First-principles data

Zn4Sn3SiP8 (C2) by GGA-PBEsol -> V/N 21.4 Å3/atom
V5Si (010) (Cmmm), 6.1 Å thick film by MGGAC -> work function φ 5.28 eV
PbVO3Cl (Pnma), (001) surface, 10.7 Å film by PET-MAD-S 1.6 (machine-learned potential) -> specific surface energy 0.26 J m⁻²
YB6 (Pm-3m), iridium-for-yttrium substitution, 1 of 4 replaced by GGA-PBEsol -> substitutional energy 5.24 eV